Computed values

β-Si$_3$N$_4$(0001) slab whose surface carries 6.0 F atoms and 6.0 NH species per nm², etch step (*N)2(*NH)SiF + Cl(g) → (*N)2SiClF + *NH• (Cl• breaking the Si-N back bond (to *NH), from the Si side), 1.50 nm² cell by RPBE//r2SCAN+rVV10 (remark: r2SCAN+rVV10 missed its lab check on barriers; a higher saddle may lie on the way; a lower path may exist; any barrier to the etchant's arrival is left out; other bonds change too; semilocal DFT tends to lower or remove radicals' barriers; the saddle covers only a later part of the step; the saddle covers only part of the step; the saddle may be that of another motion) => backward reaction barrier 0.27 eV